Calculations on BaPbTi2O6 (space group P4mm) (2 + 2 superlattice) with DFT (PBEsol) yield an energy at which optical absorption first reaches 10 per micrometre of 3.030 eV, a power reflection coefficient at 589 nm of 23.71 %, an index of refraction at 589 nm of 2.898, a k at 589 nm of 0.009, an index of refraction at 193 nm of 2.205 and a k at 193 nm of 1.649.

Calculations on tetragonal Fe₂CoGa₄ (space group I4/mmm) with DFT (PBEsol) yield an average volume per atom of 13.0 Å³ per atom.

Calculations on wurtzite MgO with DFT (PBEsol) yield an elastic constant C44 of 60.80 GPa, a Poisson's ratio from the Hill-averaged bulk and shear moduli of 0.336, a polycrystalline longitudinal sound velocity of 7.701 km/s, a shear sound speed (polycrystalline) of 3.825 km/s and a Debye temperature derived from elastic moduli of 560.5 K. Experimentally, MgO (Fm-3m) has a longitudinal speed of sound of 9.32 km/s (293 K) and a Debye temperature of 940 K. Experimentally, MgO (cubic, Fm-3m) has a Poisson's ratio of 0.18. Experimentally, MgO (rock salt, Fm-3m) has a transverse speed of sound of 6.039 km/s (293 K, Hill average of single-crystal constants, resonance).

With DFT (PBEsol), we obtain for trigonal CdZn₂BiSb (space group P-3m1) ((2,2) superlattice) a ΔE_f of 0.09 eV per atom.